Calculated properties

Crystal & Symmetry & Case & Functional & Remark & Result & measured \\
\hline
Zn₂GeSiN₄ & I-42m, No. 121 & carbon substitutional on nitrogen, sublattice concentration 1/16 & r²SCAN & - & unit-cell parameter a 4.311 Å; cell length c 9.287 Å; avg. dopant–NN distance (4 neighbors) 1.940 Å; relative change in volume per atom 0.749 % & - \\
Ti2SbTe2 & R-3m & - & r2SCAN+D3(BJ) & - & unit-cell parameter a 3.841 Å; cell length c 29.28 Å & - \\
Ag₂GeSeTe₂ & Cmc2₁, No. 36 & - & HSE & - & unit-cell parameter a 13.32 Å; cell parameter along the b axis 7.581 Å; cell length c 7.017 Å; mass density 5.834 g/cm3; mean NN distance 2.561 Å; mean nearest-neighbour (NN) distance of germanium for a coordination number of 4 2.515 Å & - \\
ZrCs₂I₃Cl₃ & Fmm2, No. 42 & tellurium substitutional on chlorine (site 2 of 2), 16.7% Te substitution & HSE & - & unit-cell parameter a 11.29 Å; cell parameter along the b axis 11.56 Å; cell length c 11.97 Å; d_avg (doped site to nearest atom) 2.841 Å; relative change in volume per atom 3.739 % & - \\
WMo2Cr & F-43m & - & r²SCAN & - & unit-cell parameter a 6.181 Å & - \\
Zr2PtGe2 & P4/mbm & - & r²SCAN & - & unit-cell parameter a 6.567 Å; cell length c 4.125 Å; mass density 9.760 g/cm3; mean NN distance 2.600 Å; closest atom–atom distance 2.475 Å & - \\
ordered AlP₀.₅As₀.₅ & R3, No. 146 & carbon substitutional on phosphorus (site 1 of 2), sublattice concentration 1/8 & r²SCAN & - & unit-cell parameter a 9.571 Å; cell length c 11.70 Å; avg. dopant–NN distance (4 neighbors) 2.011 Å; relative change in volume per atom -3.227 % & - \\
ScPt9Sn2 & P4/mmm & Bi substituting for Sn, 1 in 4 & r²SCAN & - & unit-cell parameter a 4.022 Å; cell length c 12.11 Å; avg. dopant–NN distance (12 neighbors) 2.891 Å; relative change in volume per atom 1.337 % & - \\
YC2 & C2/m & B substituting for C (next to 1 C), 1 in 16 & r²SCAN & - & unit-cell parameter a 5.185 Å; cell parameter along the b axis 5.114 Å; cell length c 6.170 Å; d_avg (doped site to nearest atom) 1.444 Å; relative change in volume per atom 1.637 % & - \\
PtFr₂Cl₆ & Fm-3m, No. 225 & bromine substitutional on chlorine, sublattice concentration 1/24 & r²SCAN & - & unit-cell parameter a 10.51 Å; d_avg (doped site to nearest atom) 2.478 Å; relative change in volume per atom 0.615 % & - \\
HgAg₂Br₂I₂ & C2, No. 5 & zinc substitutional on silver (site 1 of 2), sublattice concentration 1/10 & r²SCAN & - & unit-cell parameter a 8.809 Å; cell parameter along the b axis 12.28 Å; cell length c 6.306 Å; avg. dopant–NN distance (4 neighbors) 2.533 Å; relative change in volume per atom 0.271 % & - \\
MgMoF5 & C2/c & - & r²SCAN & not the ground state & unit-cell parameter a 8.618 Å; cell parameter along the b axis 6.393 Å; cell length c 7.507 Å & - \\
NiSi & Pmmn & Al substituting for Si, 6.25% Al & r²SCAN & - & unit-cell parameter a 2.919 Å; cell parameter along the b axis 3.310 Å; cell length c 4.693 Å; avg. dopant–NN distance (6 neighbors) 2.416 Å; relative change in volume per atom 0.288 % & - \\
Al₃In₂P₂As₃ & Cm, No. 8 & sulfur substitutional on phosphorus (next to 4 Al), sublattice concentration 1/6 & r²SCAN & - & unit-cell parameter a 7.077 Å; cell parameter along the b axis 4.076 Å; cell length c 16.78 Å; avg. dopant–NN distance (4 neighbors) 2.501 Å; relative change in volume per atom -0.008 % & - \\
spinel zinc gallium oxide & Fd-3m, No. 227 & - & r²SCAN & - & unit-cell parameter a 8.328 Å & a = 8.37 Å (spinel) \\
SnF₃ & Fm-3m, No. 225 & lead substitutional on tin (site 2 of 2), sublattice concentration 1/8 & GGA-PBEsol & - & unit-cell parameter a 8.726 Å; avg. dopant–NN distance (6 neighbors) 2.392 Å; relative change in volume per atom 1.209 % & - \\